Computed values

## Al4CuNi3 in No. 123, ε_[001] = +3%, uniaxial
r2SCAN+rVV10 results
DOS near EF (about ±0.2 eV): 0.306 states/eV per atom

## Pt2Pd in No. 71
WC results
DOS near EF (about ±0.2 eV): 1.827 states/eV per atom
⟨vF⟩: 3.279 10⁵ m/s

## Zr2CdP2 in P4mm, at 10 GPa
PBE results
DOS near EF (about ±0.2 eV): 0.585 states/eV per atom

## NiPtCo in No. 44, ε_[100] = -0.75%, uniaxial
LDA results
DOS near EF (about ±0.2 eV): 0.997 states/eV per atom
⟨vF⟩: 3.137 10⁵ m/s
DOS spin polarization near EF: -54.40 %
largest single-site spin moment (m_max): 1.763 Bohr magnetons

## SnSi4C3Ge2 in P3m1
r2SCAN results
DOS near EF (about ±0.2 eV): 0.135 states/eV per atom

## ordered HgS0.5Te0.5 in No. 160
PBE results
DOS near EF (about ±0.2 eV): 0.067 states/eV per atom

## NiPtGeSi in No. 6, at 15 gigapascals
PBEsol results
DOS near EF (about ±0.2 eV): 0.328 states/eV per atom

## MoReS4, sheet
LDA results
DOS near EF (about ±0.2 eV): 0.470 states/eV per atom

## ordered Hf0.8Zr0.2N in No. 166, at 3 gigapascals
LAK results
DOS near EF (about ±0.2 eV): 0.289 states/eV per atom

## MoNbN2Br2 in No. 187
r2SCAN+rVV10 results
DOS near EF (about ±0.2 eV): 0.781 states/eV per atom

## Nb2CSn MAX phase
PBEsol results
DOS near EF (about ±0.2 eV): 0.438 states/eV per atom

## SnSeTe, 2D slab
PBE results
DOS near EF (about ±0.2 eV): 0.266 states/eV per atom

## ZrNbN2 in P4/mmm
r2SCAN results
DOS near EF (about ±0.2 eV): 0.440 states/eV per atom

## PbGe in No. 216
revPBE results
DOS near EF (about ±0.2 eV): 0.193 states/eV per atom
⟨vF⟩: 7.777 10⁵ m/s

## NiCo3Fe4 in No. 229, ε_[111] = +2%, uniaxial
PBE results
DOS near EF (about ±0.2 eV): 1.059 states/eV per atom
DOS spin polarization near EF: -71.79 %
largest single-site spin moment (m_max): 2.767 Bohr magnetons
ΔE vs. the undeformed cell: 3.664 meV/atom
uniaxial stress (tension positive): 5.230 GPa

## BiLiSe3 in No. 167
LDA results
DOS near EF (about ±0.2 eV): 0.527 states/eV per atom

## L21 SnCoCu2, at 8 gigapascals
TPSS results
DOS near EF (about ±0.2 eV): 0.670 states/eV per atom
⟨vF⟩: 4.239 10⁵ m/s
DOS spin polarization near EF: -38.88 %
largest single-site spin moment (m_max): 0.912 Bohr magnetons

## InGa2As2Bi in P3m1
WC results
DOS near EF (about ±0.2 eV): 0.184 states/eV per atom

## Pb4Ge5C in No. 160
r2SCAN results
DOS near EF (about ±0.2 eV): 0.226 states/eV per atom

## Sc3CoC4 in Immm, -3% uniaxial strain along [100], other dimensions held
r2SCAN results
DOS near EF (about ±0.2 eV): 0.348 states/eV per atom
ΔE vs. the undeformed cell: 10.63 meV/atom
uniaxial stress (tension positive): -10.11 GPa

## SnNiAg2 in No. 25, (001) in-plane biaxial strain of +3%
PBEsol results
DOS near EF (about ±0.2 eV): 0.483 states/eV per atom
ΔE vs. the undeformed cell: 9.778 meV/atom
mean biaxial stress (tension positive): 3.317 GPa

## TaNbO4 in Cmmm
LAK results
DOS near EF (about ±0.2 eV): 0.437 states/eV per atom

## Ru2NbTi in No. 123, ε_[110] = -1.5%, uniaxial
r2SCAN results
DOS near EF (about ±0.2 eV): 0.714 states/eV per atom
⟨vF⟩: 3.738 10⁵ m/s
ΔE vs. the undeformed cell: 2.726 meV/atom
uniaxial stress (tension positive): -3.572 GPa

## PtCoPd in P3m1
TPSS results
DOS near EF (about ±0.2 eV): 1.064 states/eV per atom
⟨vF⟩: 3.803 10⁵ m/s
DOS spin polarization near EF: -65.87 %
largest single-site spin moment (m_max): 2.022 Bohr magnetons

## CoAuAs2 in No. 164
WC results
DOS near EF (about ±0.2 eV): 0.670 states/eV per atom
⟨vF⟩: 4.185 10⁵ m/s

## hcp Nb in P63/mmc
r2SCAN results
DOS near EF (about ±0.2 eV): 1.314 states/eV per atom
⟨vF⟩: 5.143 10⁵ m/s

## SiSn in P-3m1
MS2 results
DOS near EF (about ±0.2 eV): 0.222 states/eV per atom
⟨vF⟩: 4.755 10⁵ m/s

## Sn3Mg2O5 in No. 160, lattice parameters set to Mg2Zn3O5 values
PBEsol results
DOS near EF (about ±0.2 eV): 0.306 states/eV per atom

## ordered InP0.5Sb0.5 in No. 160, lattice parameters set to In2PAs values
PBEsol results
DOS near EF (about ±0.2 eV): 0.038 states/eV per atom

## Sn3Ge3Si4 in Imm2
PBE results
remark: doubtful
DOS near EF (about ±0.2 eV): 0.093 states/eV per atom

## BiAlPd6 in No. 123, -1.5% strain along [001], no Poisson relaxation
PBEsol results
remark: doubtful
DOS near EF (about ±0.2 eV): 0.309 states/eV per atom

## Ca2WN2 in C2/m
r2SCAN results
DOS near EF (about ±0.2 eV): 0.369 states/eV per atom